## Ba3Ta2O8 in No. 166, Zr_Ta center, on 1 of 4 sublattice sites
DFT (r2SCAN) results
calculated widest gap near the Fermi level: 4.786 eV
calculated gap between filled and empty levels: 0.000 eV

## Zr3GeO8 in No. 121, Hf_Zr center (8-fold site), on 1 of 6 sublattice sites
DD-RSH-CAM results
calculated widest gap near the Fermi level: 6.756 eV
calculated gap between filled and empty levels: 6.756 eV

## HfSn2S3Se3, Pb substituting for Sn (next to 4 S and 2 Se) in a sheet, 25% Pb
hybrid DFT (HSE06) results
calculated widest gap near the Fermi level: 0.867 eV
calculated gap between filled and empty levels: 0.867 eV

## HgZn4STe4 in No. 8
PBE0 results
calculated widest gap near the Fermi level: 2.201 eV
calculated gap between filled and empty levels: 2.201 eV

## In4AlSb5 in No. 82, Cd_Al center, on 1 of 4 sublattice sites
DFT (r2SCAN) results
calculated widest gap near the Fermi level: 0.347 eV
calculated gap between filled and empty levels: 0.000 eV

## LuTaO4 (lutetium tantalate) in No. 14, V_Lu⁰ center, 48-atom simulation cell
DD-PBE0 results
calculated widest gap near the Fermi level: 2.738 eV
calculated gap between filled and empty levels: 2.710 eV
net spin moment of the cell: 3 μB
largest spin moment on one atom: 0.814 μB

## 24R-SiC in R3m
HSEsol results
calculated widest gap near the Fermi level: 2.555 eV
calculated gap between filled and empty levels: 2.555 eV
experiment: band gap 2.73 eV (24R, indirect, exciton energy gap (exciton binding energy not added), low temperature, optical absorption and luminescence)

## CdZn3STe3 in No. 6, Au_Cd center, on 1 of 4 sublattice sites
r2SCAN+D3(BJ) results
calculated widest gap near the Fermi level: 1.366 eV
calculated gap between filled and empty levels: 0.000 eV